Calculated properties

r2SCAN+U predicts that Ce2I3Cl2 (C2/m) has a separation of the two highest valence bands in the VBM spin channel of 0.87 eV.
r2SCAN+rVV10 predicts that Cs2U2SnTe6 (C2/m) has an avg. Bader charge (Cs) of 0.78 e, an avg. Bader charge (U) of 1.76 e, an avg. Bader charge (Sn) of 0.76 e and an avg. Bader charge (Te) of -0.97 e.